## orthorhombic KFe2S3 (space group Cmcm)
r2SCAN results
energy of formation: -0.91 eV/atom

## bcc Fe (space group Im-3m)
r2SCAN+rVV10 results
net moment: 2.64 μB/atom
lab value: saturation moment per atom = 2.2 μB (bcc)

## cubic In3VO6 (space group Ia-3)
r2SCAN+U, with PBEsol+U's ε∞ results
highest vibration at Γ, with the longitudinal shift: 631 cm⁻¹
largest principal refractive index: 2.25

## cubic La3InC (space group Pm-3m)
r2SCAN results
net moment: 0.00 μB/atom

## monoclinic Mg(BF4)F (space group C2/c)
r2SCAN results
density: 2.67 g/cm³
energy above competing phases: 16 meV/atom
cohesive energy: 5.12 eV/atom

## rhombohedral Ca3Al2O6 (space group R-3m)
r2SCAN+rVV10 results
density: 2.99 g/cm³
energy above competing phases: 109 meV/atom
cohesive energy: 6.08 eV/atom
lab value: Ca3Al2O6 (β, Pa-3): density = 3.04 g/cm³

## hexagonal HfRhSn (space group P-62c)
r2SCAN results
width of the hyperbolic range of photon energy: 0.00 eV
chroma C*: 2
lightness L*: 76.7
redness a*: -2
yellowness b*: 1
least plasma energy over polarisations: 1.06 eV

## Ti3Ge (space group P63/mmc)
PBEsol results
net moment: 0.00 μB/atom

## orthorhombic CaNbO3
r2SCAN, intrinsic part, bands filled at 300 K results
spin Hall conductivity in r2SCAN with the spin along its own flow: 35 ħ/e S/cm
spin Hall conductivity in r2SCAN: 7 ħ/e S/cm

## monoclinic BaFe(PO4)2 (space group C2/m)
Boltzmann equation in r2SCAN+U results
share of the lattice thermal conductivity that is tunnelling between modes at 300 K by the Boltzmann equation in r2SCAN+U: 16.85 %
mean width of the phonons, as a share of their frequency, in r2SCAN+U at 300 K: 3.9 %

## orthorhombic ZrNbSi (space group Pnma), (1 0 1) slab
r2SCAN results
work function: 3.83 eV

## Ti3GeC2 (space group P63/mmc)
G0W0 from r2SCAN results
lifetime of electrons at 2 eV by G0W0: 7.5 fs
inelastic mean free path of electrons at 2 eV by G0W0: 2.1 nm
inelastic mean free path of electrons at 5 eV by G0W0: 0.5 nm
lifetime of holes at 2 eV by G0W0: 17.1 fs
inelastic mean free path of holes at 2 eV by G0W0: 5.46 nm